crystal	symmetry	system	method	result
Nb6Pt3CuNi2	C2/m	at p = 10 GPa	HSE06	density of states within about 0.4 eV of the Fermi energy 0.465 states/eV per atom
WSi2C3	P63mc	-	HSE12+SOC	density of states within about 0.4 eV of the Fermi energy 0.190 states/eV per atom
HfNb2C2	C2/m	-	optB88-vdW	density of states within about 0.4 eV of the Fermi energy 0.354 states/eV per atom
Au2CdGeTe4	I-4	-	PBEsol	density of states within about 0.4 eV of the Fermi energy 0.205 states/eV per atom; highest zone-center phonon frequency of the computed cell 200.5 1/cm